Simulation summary

crystal & space group & case & theory & remark & result \\
\hline
the gas-phase reaction ReO3Me + NH3 → ReO3(NH2) + CH4 & - & - & PBE0-D3(BJ) & not checked against measurements; the barrier from the reactants' complex may be much higher & activation enthalpy at 298 K (one step, from separated reactants) 155.5 kJ/mol; activation entropy at 298 K and 1 bar (one step, from separated reactants) -141 J/(mol K) \\
bixbyite In$_2$O$_3$ & Ia-3, No. 206 & Be interstitial defect ($\mathrm{Be_{i}}$), lowest-energy structure on the migration pathway & DFT-PBEsol & a rival form or path lies close; not checked against measurements & relaxation volume (charge +2, Fermi level at the valence band top) 11.9 Å³; relaxation volume (charge +2, Fermi level at the conduction band bottom) 22.5 Å³ \\
amorphous mixed oxide of indium, gallium and zinc in the atomic proportions 3:1:2 & - & O atom (neighbours Ga at 1.82 Å (which has 4 O), In at 2.11 Å (5 O), Zn at 2.18 Å (4 O), In at 2.22 Å (6 O); 1.58 Å from the defect) at an O vacancy (charge +2; the missing O was bonded to 1 In, 2 Ga and 1 Zn; nearest metals Zn at 2.0 Å, In at 2.1 Å, Ga at 2.2 Å, Ga at 2.3 Å and In at 3.7 Å) & LAK with a full core hole on r2SCAN geometries & such values missed their lab check; a learned potential made the glass; includes a lasting rearrangement of the glass & shift of the onset of the O K-edge absorption (relative to the same atom without the defect) -0.38 eV; shift of the centroid of the O K-edge absorption (relative to the same atom without the defect) -0.07 eV \\
amorphous-phase InGaZnO$_4$ & - & O atom (bonded to 1 In, 1 Ga and 2 Zn; 2.95 Å from the defect) at an O vacancy holding two H (charge 0; as two H on metals; the missing O was bonded to 1 In and 2 Ga; nearest metals Ga at 2.0 Å, Ga at 2.0 Å, In at 2.4 Å, Zn at 2.9 Å and Zn at 3.0 Å) & DFT-r2SCAN & such values missed their lab check; a learned potential made the glass & quadrupole coupling C_Q of ¹⁷O -2.44 MHz; field-gradient asymmetry η 0.44 \\
Si(100)(2×1)-H, one H atop each dimer atom & - & etch step (*Si)2(*SiH)Si(OH) + HF(g) → (*Si)2SiF(OH) + *SiH2 (HF breaking the Si-Si dimer bond), 1.18 nm² surface cell & RPBE//r2SCAN+rVV10 & r2SCAN+rVV10 missed its lab check on barriers & activation barrier (from the adsorbed state) 1.58 eV; transition-state energy (relative to the separated reactants) 1.39 eV; reverse barrier 2.32 eV \\
amorphous oxide of In and Ga in the atomic ratio 3:1 & - & O atom (bonded to 4 In at 2.09 to 2.31 Å) (the higher in coupling of 2 such), undefected host, quenched structure no. 1 & r2SCAN with semicore states & such values missed their lab check; a learned potential made the glass; the sign means little, as η is near 1 & quadrupole coupling C_Q of ¹⁷O 2.22 MHz \\
amorphous In-Ga-Zn oxide (In:Ga:Zn = 10:1:1) & - & O atom (bonded to 4 In; 3.23 Å from the defect) at interstitial H (charge -1; as H on metal; nearest metals In at 1.9 Å, In at 2.2 Å, In at 2.5 Å, In at 3.4 Å and In at 3.6 Å) & DFT-r2SCAN & not checked against measurements; a learned potential made the glass; usually not the lowest form at this charge; includes a lasting rearrangement of the glass; without the cell's charged background, about 0.2 eV higher per unit of positive charge; with the core hole its sign may differ & initial-state O 1s binding-energy shift (relative to its element's mean in the defect-free film) -0.03 eV; initial-state O 1s binding-energy shift (relative to the same atom without the defect) 0.02 eV \\
the reaction CH3CH2CH2CH* → CH3CH2CH2C* + H* on Si-terminated tetragonal WSi2(112) & - & - & harmonic transition-state theory on RPBE//rev-vdW-DF2 & - & log10 of the forward rate constant in s⁻¹ (200 °C) 5.8; log10 of the forward rate constant in s⁻¹ (300 °C) 7.1; log10 of the forward rate constant in s⁻¹ (400 °C) 8.1; log10 of the backward rate constant in s⁻¹ (300 °C, per site at unit coverages) 4.3 \\